C on O's site with added H near the interface of amorphous Al2O3 on β-Ga2O3(-201), β-Ga2O3, d = 0.8 Å from interface 1 by HSE06 (remark: one site in one model; the passivant doesn't stay bonded at the defect; this method missed its lab check) -> C-13 isotropic hyperfine constant (A_iso) on the maximum-spin atom, charge state +4 48.3 MHz